{"formula": "thermal ALD of Rh on Rh(211) using Rh(acac)3 and H2", "case": "doses: 10 Pa for 2 s then 100 Pa for 10 s, with 5 s purges, acac: acetylacetonate", "xc": "a mean-field microkinetic model on optB88-vdW//rev-vdW-DF2 (worse than guessing on published processes)", "remark": "this model missed its lab check; every site acts as a step edge in the model; the model has no sink for the precursor's carbon, so any that stays limits growth; saturation is unsure, as dense layers rebuild the surface; no growth of Rh, with solid C favoured; that may be false, as this functional puts deposition too far uphill", "net Rh growth per cycle (100 °C) [atoms/nm²]": 0.00}